We ran HSE06 ΔSCF on r²SCAN+rVV10 geometries on a C atom (in C7H15N2, which has no bond to the surface; bonded to 3 H and C; one of 2 alike) of reacted N,N'-dimethyl-2,4-pentanediimine (enamine) (turned into C7H15N2 (with H from the slab, with no bond to the surface)) on α-cristobalite SiO2(101) surface with 4.9 single silanol groups per nm² (coverage 0.61 per nm²) (remark: not checked against measurements; other products may be lower) and found that its core-level C 1s binding-energy shift (relative to C bonded to 3 H and C in gaseous Hnacnac, a mean over 2 such atoms) is 0.71 eV.